| crystal | space group | case | theory | remark | result |
|---|---|---|---|---|---|
| splitting of an adsorbed H2 molecule into 2 H adatoms on Cl-precovered Ru(0001), Cl coverage 6.9 nm⁻² | - | 1.02 nm² of surface per periodic cell | rev-vdW-DF2 | not checked against measurements | energy of reaction with all species adsorbed separately -0.53 eV |
| ordered Ga0.5Al0.5Sb | P-4m2 | silicon substitutional on antimony (Si_Sb), ordered alloy, at the chemical-potential limit that minimizes the defect formation energy, μ_Si = 0 eV and μ_Sb = -0.41 eV referenced to the elements | r2SCAN+rVV10 with HSE06 band edges + a hydrogenic model with r2SCAN's band mass | not checked against measurements | E_f(q = 0, EF = E_VBM) 0.91 eV |
| BiSbTe3 | P2/m | C on Sb's site, an ordered alloy | DD-RSH-CAM | this method missed its lab check | highest stable charge q 1 e; lowest charge state that is stable -1 e |
| ditantalum nitride (Ta2N) | P-31m | boron in an interstitial position (B_i), energetically preferred kick-out site, B on the N site with the N atom pushed off-lattice, B coordinated by 6 Ta | r²SCAN | - | d_min(B-Ta) 2.18 Å; B–vacancy distance (vacancy on the nearest ideal N site) 0.02 Å |
| two-atom system of uncharged Ti and Hf in free space | - | lowest state identified, atoms colliding head-on, vs. initial relative kinetic energy | scalar-relativistic CCSD(T) | not checked against measurements; lacks spin-orbit coupling, which matters here; less sure, as one determinant describes the pair poorly | closest-approach distance at 1 eV 1.776 Å; closest-approach distance at 3 eV 1.673 Å |
| SiO2 (amorphous, surface OH: 4.1 nm⁻²) | - | band of the O-H stretch of weakly hydrogen-bonded OH bonded to Si (one mode per cell) at the reacting site after the step O-H* + (O)2Hf(C5H5)(NMe2)* → (O)3Hf(C5H5)* + HNMe2 (earlier: HfCp(NMe2)3 binds at O-H and loses NMe2 as HNMe2, then the grafted group loses NMe2 as HNMe2 to another O-H), cell covering 1.5 square nanometres | r2SCAN+rVV10 | one small patch, and a learned potential made the glass; the product may have lower forms | d_avg of the bonds involved in the stretching mode 0.962 Å; longitudinal Cartesian force constant between the bonded atoms 49.5 eV/Å²; H-bond contact distance between H and O 2.36 Å |
| a Si vacancy near the interface of SiO2 on the polar faces of 4H-SiC (model 4) | - | 1.3 Å into the 4H-SiC from interface 2, the C face, (000-1), of 4H-SiC against SiO2, at a site bonded to 4 C | HISS | one site in one model; the defect moves or rebonds away from this site; includes a wider rearrangement of the stack; not converged with the cell's size; the same calculation in HSE06 missed its lab check | trap energy ET − EV for the +2/+1 transition, with EV of 4H-SiC 1.34 eV; trap energy ET − EV for the +1/-1 transition, with EV of 4H-SiC 2.86 eV |
| diamond cubic silicon | - | oxygen in an interstitial position complexed with substitutional aluminum (O_i–Al_Si), M_tot = 0 μ_B at q = +1, M_tot = 1 μ_B at q = 0 | HSE06 | one charge is never the lowest (negative U); one vibration describes it poorly; such barriers missed their lab check, and real ones can be far lower | classical activation energy for hole capture at charge 0, from the CC diagram 0.27 eV |
| gaseous Os(C17H29)(CO)2H (C17H29 has SMILES CC(C)c1c[c-](C(C)C)c(C(C)C)c1C(C)C) | - | from the crystal with space group C2/c, 4 formula units per primitive cell, hypothetical packing copied from the Ru analogue, an ordered model of a disordered crystal | rev-vdW-DF2 | - | dipole moment 5.65 D; lowest vibrational frequency in the harmonic approximation 29 cm-1; average Os-C bond distance 2.175 Å |
| stibnite antimony trisulfide | Pnma | iodine substitutional on sulfur (I_S), 4c Wyckoff site, 3-fold coordinated by antimony at 2.63 Å on average, optimal growth conditions for incorporation, iodine and sulfur chemical potentials of -1.06 and -0.53 eV relative to the pure elements | r2SCAN+rVV10 with HSE06 band edges | not checked against measurements | E_f(q = +1, EF = E_VBM) -0.07 eV; E_f(q = -1, EF = E_VBM) 2.67 eV; defect formation energy E^f for a mid-gap Fermi level 0.84 eV |
| protonolysis reaction Ti(CH3)Cl3 + CH3CH(CH3)OH → Ti(CH3CH(CH3)O)(CH3)Cl2 + HCl in the gas phase | - | - | PBE0-D3(BJ)//ωB97X-D3(BJ) | the same calculation in ωB97M-V missed its lab check on transition metals' reaction enthalpies | enthalpy change from reactants to products at 298 K -11.1 kJ/mol |
| bare TiO2(101) in the anatase structure | - | reaction MeOH → OMe* + H* (dissociative adsorption), calculated in a cell of 1.16 square nanometers | r2SCAN+rVV10 | not checked against measurements | reactant adsorption energy (negative if bound) -1.18 eV; reaction energy ΔEr with respect to the isolated reactants -0.93 eV |
| gaseous Br2 | - | name: bromine | binary-encounter-Bethe (BEB) theory on G0W0 levels//ωB97X-D3(BJ) | not checked against measurements | energy of the electron-impact ionisation cross-section maximum 61 eV |
| pristine p(2×2)-reconstructed Ge(100) with buckled dimers | - | surface Ge atom (bonded to 3 Ge, and to O of the adsorbate; 0.6 Å below the adsorbate-free surface's top heavy atom) beside intact adsorbed SiMe3(OMe), adsorbed at a surface density of 0.78 × 10¹⁴ per cm² | r2SCAN on r2SCAN+rVV10 geometries | - | Bader atomic charge q(Ge) in the electronic ground state 0.30 e; Bader charge on Ge in the core-hole state, including the charge of the hole 0.11 e |
| a shorted capacitor of polar (Pca21) ZrO2 (001) between Pd(111) electrodes | - | 8 cation planes thick, fcc Pd strained to fit the film, abrupt single-domain model, polarization counted from cubic fluorite | self-consistent HSE06 on r2SCAN+rVV10 geometries | the same calculation in HSE06 missed its lab check; the electrode is strained by up to 5.9%; a hybrid is unreliable in the metal | conduction-band offset from the electrode Fermi level (P away from the interface) 2.65 eV; electron barrier Φe at the interface with positive bound polarization charge 3.37 eV; hole SBH at the interface on the tail side of the polarization vector 2.88 eV; hole Schottky barrier height with polarization pointing toward the interface 2.16 eV |
| a-InZnO (In:Zn = 1:5) | - | O atom (bonded to 4 Zn; 2.99 Å from the defect) at an O vacancy (charge 0; the missing O was bonded to 1 In and 3 Zn; nearest metals Zn at 1.5 Å, Zn at 2.0 Å, Zn at 2.4 Å, In at 2.5 Å and Zn at 3.1 Å) | r²SCAN | such values missed their lab check; a learned potential made the glass | C_Q (e²qQ/h) of ¹⁷O 1.35 MHz; electric-field-gradient (EFG) asymmetry η 0.82 |
| C5H7O2⁻ binding to [Cu(C5H7O2)(H2O)4]⁺ in water to give [Cu(C5H7O2)2(H2O)] with release of 3 H2O | - | ligand, in any protonation state: acetylacetonate | r2SCAN-D4/SMD//B3LYP-D4 with 12 explicit outer waters | the same calculation in ωB97M-V/SMD missed its lab check; the method's mean absolute error on like measurements is 2.9 log units | base-10 logarithm of the binding constant K at 25 °C 10.7 |
| electron-impact fragmentation of WOF4(AsH3) gas into the anion WOF4⁻ and the cation AsH3⁺ | - | - | CCSD(T)//ωB97X-D3(BJ) | not checked against measurements; some of this molecule's thresholds have a large triples correction | Eth (thermochemical, 0 K) 7.64 eV |
| amorphous In-Ga-Zn oxide (In:Ga:Zn = 1:4:1) | - | O atom (neighbours Ga at 1.83 Å (which has 4 O), Ga at 1.87 Å (4 O), Ga at 2.02 Å (6 O); 3.39 Å from the defect) at an O vacancy (charge +2; the missing O was bonded to 1 In and 2 Ga; nearest metals Ga at 2.6 Å, In at 2.7 Å, Ga at 3.1 Å, Ga at 3.3 Å and Zn at 3.4 Å), 1 eV broadening, energy scale calibrated to ZnO's measured peak | LAK with a full core hole on r2SCAN geometries | such values missed their lab check; a learned potential made the glass; includes a lasting rearrangement of the glass | E_onset (O K-edge, σ = 0.25 Mb) 532.87 eV; O K-edge absorption centroid position in the 528–548 eV window 538.82 eV; oxygen K-edge absorption peak energy (1st of 2 peaks) 535.2 eV; position of the 2nd of 2 oxygen K-edge absorption peaks 539.2 eV |
| β-Si3N4(0001) functionalized with NH2 at 6.0/nm² and NH at 6.0/nm² | - | band of the N-H stretch of weakly hydrogen-bonded NH bonded to two Si (one mode per cell) at the reacting site after the step N-H* + MoCl5 → N-MoCl4* + HCl, cell covering 1.5 square nanometres | GGA-PBEsol | not checked against measurements; other bonds also changed, which the equation doesn't show; the product may have lower forms | integrated IR absorption intensity per cell, polarised along the surface normal 24 km/mol |
| amorphous In-Ga oxide (In:Ga = 2:1) | - | In atom (with a share of the trapped electrons; neighbours O at 2.05, 2.13, 2.14 and 2.35 Å; nearest metal Ga at 3.27 Å; 1.92 Å from the defect) at an O vacancy (charge 0; the missing O was bonded to 2 In and 1 Ga; nearest metals In at 1.9 Å, In at 2.1 Å, Ga at 2.2 Å, In at 3.6 Å and In at 3.6 Å) | HSE06 ΔSCF on r2SCAN geometries | not checked against measurements; a learned potential made the glass; it may ionize in a larger cell | ΔBE(In 3d) relative to the In mean in the defect-free film -0.94 eV |
| a-In–Ga–Zn–O with cation ratio In:Ga:Zn = 4:1:1 | - | O atom (bonded to 3 In; 3.54 Å from the defect) at interstitial H (charge +1; as a hydroxyl; nearest metals In at 2.5 Å, Zn at 2.5 Å, In at 2.6 Å, In at 2.8 Å and In at 3.0 Å) | r²SCAN | not checked against measurements; a learned potential made the glass; without the cell's charged background, about 0.2 eV higher per unit of positive charge; with the core hole its sign may differ | initial-state O 1s core-level shift (CLS) from the mean O binding energy in the defect-free film -0.61 eV; O 1s binding energy shift in the initial-state approximation, relative to the same atom without the defect 0.08 eV |
| c-indium oxide | - | titanium substitutional on indium complexed with a magnesium substitutional on indium (Ti_In–Mg_In), charge +1, spin 1/2, on the In site with 6 O at a mean 2.18 Å and the In site with 6 O at a mean 2.19 Å, about C1 symmetry, nucleus: O with 1 Ti at 1.93 Å, 1 In at 2.36 Å and 1 Mg at 2.48 Å, with the most spin | PBEsol on HSE06 geometries | a lower, rearranged state exists | ¹⁷O Fermi contact term -34.0 MHz; uniaxial hyperfine constant b of the oxygen-17 nucleus (A∥ = a + 2b) -76.0 MHz; ¹⁷O quadrupolar coupling constant CQ -7.18 MHz; Voronoi atomic spin population ρ 0.507 electrons |
| Ge(001)-2×1 with an outermost layer of Si, H-covered | - | reaction H* + H* → H2(g) (recombinative desorption) at neighbouring atoms of two dimers in one row (Si-H and Si-H), cell cross-section 2.56 nm² parallel to the surface | rev-vdW-DF2//r2SCAN+rVV10 | not checked against measurements | E_rxn to fully separated products 2.17 eV; ΔEr to the adsorbed product state, prior to desorption 2.11 eV; desorption energy of the gas-phase product 0.06 eV |